## AgOCN in P21/m
optB86b-vdW results
ρ_calc: 4.15 g/cm^3
formation energy ΔE_cp relative to the most competing phases: 265 meV atom⁻¹
experiment: density = 4 g/cm³ (cyanate)